Simulation summary

Ba₂CaLaSb₂ in #115 by PET-MAD-S 1.6 (machine-learned potential) (remark: without LO-TO splitting) => highest zone-center phonon frequency 165 cm⁻¹